Simulation summary

According to MACE-MPA-0 (machine-learned potential), the barium ruthenium silver carbide Ba$_{2}$RuAgC (P4/mmm, #123) has a lowest optical phonon frequency at Γ (imaginary shown as negative) of 35.62 cm⁻¹.